Formula; Space group; Method; Net moment [μB per atom]
ZrTi3Mn4Fe4; R3m; r2SCAN meta-GGA; 0.9